compound	system	method	remark	electron affinity (EA) [eV]
MoSeTe	two-dimensional (2D) nanosheet, 2L, parallel, top-layer Se over bottom-layer Te	DFT (LDA)	doubtful	3.7